Calculated properties

B1WC predicts that CdHg3Se2Te2 (Cmm2) (remark: doubtful: the k-mesh, or the interpolation on it, may be too coarse) has a calculated band gap of 0.42 eV.
hybrid DFT (HSE06) gives rhombohedral NaNCO (R3m) ((0001) plane strained biaxially by -2.4%) a calculated band gap of 5.92 eV.
B1WC predicts that tetragonal rubidium iron fluoride Rb$_{2}$FeF$_{5}$ (P4/mmm) has a calculated band gap of 3.92 eV.
hybrid DFT (HSE06) predicts that tetragonal SiSn (I$\bar{4}$) ((001) plane strained biaxially by +0.8%) has a calculated band gap of 1.04 eV.